Calculated properties

Calculations on a single Cl-for-O substitution in an amorphous oxide with cation composition In:Ga:Zn = 4:2:3 (site mean, E$_{F}$ set to the CBM, μ values = ½E(Cl$_{2}$) and ½E(O$_{2}$)) with r2SCAN (remark: a learned potential made the glass; not checked against measurements; some of its traps are shallow in r2SCAN, and may ionise in a larger cell) yield a formation energy (charge -1) of 3.69 eV.

With PBEsol, we obtain for Al$_{0.75}$Sc$_{0.25}$N constrained to the flat-layered hexagonal structure and containing 18.8% Be on a cation basis plus compensating V_N on 6.25% of the N sublattice (zero external stress, random alloy modelled by one Al$_{27}$Sc$_{12}$Be$_{9}$N$_{45}$ SQS) (remark: not checked against measurements) a lattice constant a of 3.371 Å and a lattice constant c of 4.213 Å.

With LDA on r2SCAN geometries, we obtain for the coherent twin boundary on (111) in ZnS (F-43m) (a rotation twin) (remark: not checked against measurements) a fault energy of 7.6 mJ/m².

With ωB97M-V//ωB97X-D3(BJ), we obtain for the gas-phase dissociative ionization e⁻ + HCOOMe → O2CH + CH3⁺ + 2 e⁻ (parent molecule: methyl formate) a thermochemical threshold energy at 0 K of 13.60 eV.

Calculations on the reaction Ta(N(CH3)2)5(g) + 3/2 [AlH(CH3)2]3(g) → Al3Ta(s) + 3/2 Al(CH3)3(g) + 5 CH3NCH2(g) + 5/2 H2(g) + 9/2 CH4(g) with RPBE//rev-vdW-DF2 (remark: this method missed its lab check, putting depositions too far uphill) yield an electronic reaction energy of 2.10 eV, a reaction free energy with each gas at 1 bar (200 °C) of -5.79 eV, a reaction free energy with each gas at 1 bar (300 °C) of -7.28 eV and a reaction free energy with each gas at 1 bar (400 °C) of -8.75 eV.

Calculations on a Si dangling bond with two C back-bonds and one N back-bond near the nitridated SiO$_{2}$/4H-SiC(11-20) interface (0.6 Å into the 4H-SiC from interface 1, total charge 0, reaction: Si-H → H in one of that atom's back bonds) with r2SCAN + harmonic transition-state theory (remark: one path at one site in one model; the bonds that change differ from those named; only H's modes are counted; no tunnelling; the same calculation in HSE06 missed its lab check) yield a kinetic isotope effect on the forward rate, hydrogen over deuterium (at 125 °C) of 1.8, a kinetic isotope effect on the forward rate, hydrogen over deuterium (at 400 °C) of 1.6, a kinetic isotope effect on the reverse rate, hydrogen over deuterium (at 125 °C) of 2.4 and a kinetic isotope effect on the reverse rate, hydrogen over deuterium (at 400 °C) of 1.9.

Calculations on the aqueous Si(OH)$_{3}$-NHCH$_{3}$ + HF$_{2}$⁻ reaction (Si–N cleavage, SiCN cluster model) (1 M etchant, 3 more waters treated explicitly, associative channel) with LC-ωPBE-D3(BJ)/SMD//B3LYP-D4 (remark: this method missed its lab check) yield a Gibbs energy of the reactant complex relative to the separated reactants (25 °C) of -1.6 kJ/mol, a Gibbs energy of the first transition state relative to the separated reactants (Si-F forms, 25 °C) of 26.9 kJ/mol, a Gibbs energy of the intermediate relative to the separated reactants (adduct, 25 °C) of -29.2 kJ/mol, a Gibbs energy of the second transition state relative to the separated reactants (Si-N breaks, 25 °C) of -12.9 kJ/mol and a Gibbs energy of the product complex relative to the separated reactants (25 °C) of -47.9 kJ/mol.

Calculations on initially clean bixbyite In$_{2}$O$_{3}$(111) after adsorption of 10.1 HCl/nm² (surface unit cell of 1.78 nm²) with r2SCAN+rVV10 (remark: a rebuilt layer, which a real surface needn't reach; from a provisional projection) yield a mean ICOHP of the intact back bonds to In before the modification (surface O bonded to 1 H of the added atoms) of -3.91 eV and a mean ICOHP of the intact back bonds to In after the modification (surface O bonded to 1 H of the added atoms) of -3.09 eV.

With rev-vdW-DF2//r2SCAN+rVV10, we obtain for the reaction Pd* + CO(g) → Pd(CO)* at a top Pd atom (originally bonded to 4 Cl) on α-PdCl$_{2}$, (110) surface (surface unit cell of 1.55 nm²) (remark: not checked against measurements) a reaction energy of the ligand's uptake of -0.29 eV.

With r2SCAN+rVV10, we obtain for t-HfO$_{2}$ (space group P42/nmc) co-doped with 6.25% Al and 3.12% Ce on cation sites plus 1.56% compensating V_O per O site (zero external stress, random alloy modelled by one Hf$_{29}$Al$_{2}$CeO$_{63}$ SQS) (remark: the tetragonal cell is distorted, and is tetragonal only on average) an effective coordination number of O of 3.2 and a mean bond length of O of 2.102 Å.

With DD-PBE0 on HSE06 geometries, we obtain for Al on Si's site next to Au on Si's site in diamond cubic Si (Fd-3m) (charge -1, spin 1/2, about Cs symmetry, nucleus: Si with 3 Si at 2.32 to 2.37 Å and 1 Au at 2.40 Å, with the most spin, mean of 2 alike) a net spin on the atom (in its Voronoi cell) of 0.166 electrons.

Calculations on the hop of a single Si impurity into an adjacent Ta vacancy in elemental tantalum (Im-3m, no. 229) (jump distance 2.86 Å, fractional displacement (0.5, 0.5, 0.5)) with PBEsol + a wind-force scattering model (remark: the same calculation in r2SCAN missed its lab check; its sign is often wrong in transition metals) yield an electron-wind coefficient K, the wind's effective charge times the resistivity (negative if pushed along the electron flow) (current along the jump) of 103 μΩ cm.

With r2SCAN+rVV10, we obtain for a substrate-free HfO$_{2}$ film with a thickness of 8 cation layers, cut parallel to the (011) plane of the polar Pca21 crystal (polar along c, each face carrying 3 HCl per 37 Å² surface cell) (remark: not checked against measurements; it may have no barrier to the lower form; sensitive to the arrangement of H; only metastable) a vacuum level at the polarization's positive face minus that at its negative face of -0.58 eV.

With ωB97M-V//r2SCAN+rVV10, we obtain for the reaction Al(CH3)* + F* + CH4(g) → Al(CH3)2* + HF(g) at the added Al atom (originally bonded to 5 F) on α-AlF$_{3}$(01-12) with an added AlF$_{3}$ monomer (surface unit cell of 1.92 nm²) (remark: not checked against measurements) a reaction energy of the ligand's uptake of 2.37 eV.

With harmonic transition-state theory on RPBE//rev-vdW-DF2, we obtain for Co(CH$_{2}$CHCH$_{2}$)(ads) → Co(CH$_{2}$CHCH)(ads) + H(ads) on CoAl(110) with mixed Al/Co termination a log10 of the backward rate constant in s⁻¹ (300 °C, per site at unit coverages) of 9.8.

Calculations on the reaction H2O(g) → OH* + H* (dissociative adsorption) at the two atoms of one dimer (bare Ge and bare Ge) on otherwise H-covered Si(001)-2×1 (2.36 nm² cell) with HSE06-D3(BJ)//r2SCAN+rVV10 (remark: r2SCAN+rVV10 missed its lab check on barriers) yield an activation barrier (from the adsorbed state) of 0.80 eV, a transition-state energy (relative to the separated reactants) of 0.22 eV and a reverse barrier of 1.61 eV.

Calculations on anatase TiO$_{2}$ co-doped with 2 In and 1 W on Ti sites per 8 formula units (most stable arrangement identified, P1 cell fully relaxed at 0 GPa) with PBEsol (remark: not checked against measurements) yield a lowest zone-center optical phonon (24-atom cell, no LO-TO splitting) of 40 cm-1 and a highest zone-center optical phonon (24-atom cell, no LO-TO splitting) of 886 cm-1.

With r2SCAN, we obtain for a Ga atom (bonded to 4 O at 1.84 to 1.90 Å) in amorphous mixed oxide of indium, gallium and zinc in the atomic proportions 1:1:4 (quenched, defect-free, sample ID 1) (remark: such values missed their lab check; a learned potential made the glass) a quadrupole coupling C_Q of ⁷¹Ga of 32.8 MHz and a field-gradient asymmetry η of 0.10.

Calculations on Gd–Si co-doped polar o-phase HfO$_{2}$ (Pca2_1) with Gd on 6.25% and Si on 3.12% of cation sites, compensated by vacancies on 1.56% of O sites (zero external stress, random alloy modelled by one Hf$_{29}$Gd$_{2}$SiO$_{63}$ SQS) with r2SCAN+rVV10 yield a mean Born effective charge of Gd of 4.04 e, a mean Born effective charge of Hf of 5.17 e, a mean Born effective charge of Si of 3.86 e and a mean Born effective charge of O of -2.57 e.

Calculations on the $\mathrm{Cu_{i}}$ defect in 2H-molybdenum(IV) telluride (P6$_{3}$/mmc, no. 194) with HSE06 yield a distance from the Cu atom to its nearest neighbour, Te (charge 0) of 2.48 Å.

With ωB97M-V//ωB97X-D3(BJ), we obtain for the gas-phase dissociation IrMeF2 → IrMeF + F (remark: not checked against measurements; a ground state's spin is unsure) a bond dissociation energy at 0 K of 4.52 eV.

Calculations on the N dopant at the O site of amorphous Ga-Zn-O with cation ratio Ga:Zn = 1:5 (O site with original O–Zn bond lengths of 1.85, 1.94, 2.02 and 2.44 Å, E$_{F}$ at the CBM, referenced to ½N$_{2}$ and ½O$_{2}$) with HISS (remark: a learned potential made the glass; not checked against measurements, and a related check on crystals missed; a single hole may be bound too weakly; one site in one model; includes a lasting rearrangement of the glass) yield a formation energy (charge 0) of 4.26 eV.

With transition-state theory on rev-vdW-DF2//r2SCAN+rVV10, we obtain for the reaction GeH4 → GeH3* + H* on Ge(100)-(2×1):H with one H per dimer atom (supercell area 1.28 nm², p$_{gas}$ = 10 Pa) (remark: this method missed its lab check on sticking probabilities; with estimated vibrations) a log10 of the net rate per site in s⁻¹, ignoring competing reactions (150 °C) of -15.3, a log10 of the net rate per site in s⁻¹, ignoring competing reactions (250 °C) of -11.8, a log10 of the net rate per site in s⁻¹, ignoring competing reactions (350 °C) of -9.7 and a log10 of the net rate per site in s⁻¹, ignoring competing reactions (450 °C) of -9.5.

With LAK on r2SCAN geometries, we obtain for an H atom (neighbours Ga at 1.53 Å (which has 3 O); nearest O at 2.48 and 2.49 Å) at an O vacancy holding one H (charge -1; as H on metal; the missing O was bonded to 3 Ga; nearest metals Ga at 1.9 Å, Ga at 2.4 Å, Ga at 2.5 Å, Ga at 2.7 Å and Zn at 3.4 Å) in non-crystalline InGaZnO$_{4}$ formed by cooling at 3 kelvin per picosecond (remark: such values missed their lab check, which had only other elements; a learned potential made the glass; it may ionize in a larger cell; metals trap two of the electrons, and in HSE06 such forms are almost never as stable as charge +1) a quadrupole coupling C_Q of ²H of 0.094 MHz and a field-gradient asymmetry η of 0.03.

Calculations on the gas-phase reaction SiMe2(OMe)2 + NH3 → SiMe(NH2)(OMe)2 + CH4 with PBE0-D3(BJ) (remark: not checked against measurements; the barrier from the reactants' complex may be much higher) yield an activation enthalpy at 298 K (one step, from separated reactants) of 190.4 kJ/mol and an activation entropy at 298 K and 1 bar (one step, from separated reactants) of -158 J/(mol K).

With optB88-vdW//rev-vdW-DF2, we obtain for SiCl$_{2}$F$_{2}$ on the silicon-terminated (021) surface of C49-phase TiSi$_{2}$ (lattice parameters a < c < b) (remark: the same calculation in rev-vdW-DF2 missed its lab check on binding energies) a harmonic free energy of adsorption at 10 Pa (200 °C) of 0.82 eV, a harmonic free energy of adsorption at 10 Pa (300 °C) of 1.05 eV and a harmonic free energy of adsorption at 10 Pa (400 °C) of 1.28 eV.

Calculations on the CTB on (112) in molybdenum (Im-3m, no. 229) with LDA on r2SCAN geometries (remark: not checked against measurements) yield a fault energy of 581 mJ/m².

Calculations on the gas-phase dissociative electron attachment e⁻ + Mo(NtBu)2Cl2 → Mo(NtBu)2Cl + Cl⁻ with ωB97M-V//ωB97X-D3(BJ) (remark: not checked against measurements) yield a thermochemical threshold energy at 0 K of 0.53 eV.

With spin-polarized r2SCAN+rVV10 on geometries relaxed without spin, we obtain for a shorted SrRuO$_{3}$(001)/PbZr$_{0.5}$Ti$_{0.5}$O$_{3}$(001)/SrRuO$_{3}$(001) MFM stack (tetragonal P4mm ferroelectric, SrO electrode termination) (17 cation planes thick, ending in (Zr,Ti)O2, ordered alloy, cubic perovskite SrRuO3 strained to fit the film, abrupt single-domain model) (remark: the same calculation in r2SCAN+rVV10 missed its lab check; sensitive to spin; a band edge is near the Fermi level in r2SCAN+rVV10, so carriers may spill into the film; includes any change in the interface's bonding) a change in the electron barrier on polarization switching (pointing away from the electrode minus toward it) of 2.40 eV.

With rev-vdW-DF2 on r2SCAN+rVV10 geometries, we obtain for the reaction Si-H + NH3 → Si-NH2 + H2 of one molecule with one Si-H bond in amorphous SiN:H containing 20 at.% hydrogen (modeled as Si$_{44}$N$_{62}$H$_{26}$) (one 1.48 Å bond selected for low TS energy, d(Si–H) = 1.48 Å and d(Si–N) = 1.78, 1.81, 1.82 Å at the attacked Si, leaving H bonded to 1 Si) (remark: barely checked against measurements; the glass is a bond-switching model; probably about 0.2 eV too low, to judge by coupled cluster on molecules) a transition-state energy (relative to the free gas and the empty glass) of 0.78 eV and an activation barrier (from the molecule's lowest state beside the bond) of 1.42 eV.

With LAK on r2SCAN geometries, we obtain for an In atom (bonded to 5 O; 3.26 Å from the defect) at interstitial H (charge -1; as a hydroxyl; nearest metals In at 2.5 Å, Zn at 2.6 Å, In at 2.7 Å, In at 2.9 Å and In at 2.9 Å) in amorphous In-Zn-O with In:Zn = 2:1 (remark: such values missed their lab check, which had only other elements; a learned potential made the glass; it may ionize in a larger cell; metals trap two of the electrons, and in HSE06 such forms are almost never as stable as charge +1; includes a lasting rearrangement of the glass) a quadrupole coupling C_Q of ¹¹⁵In of -132 MHz.

With r2SCAN, we obtain for an In atom (bonded to 6 O; 3.89 Å from the defect) at an O vacancy (charge 0; the missing O was bonded to 1 In and 2 Ga; nearest metals Ga at 1.5 Å, Ga at 1.5 Å, In at 2.3 Å, Ga at 2.7 Å and Ga at 3.5 Å) in amorphous mixed oxide of indium, gallium and zinc in the atomic proportions 2:3:1 (remark: not checked against measurements; a learned potential made the glass; with the core hole its sign may differ) an initial-state In 1s binding-energy shift (relative to its element's mean in the defect-free film) of -0.05 eV and an initial-state In 1s binding-energy shift (relative to the same atom without the defect) of -0.01 eV.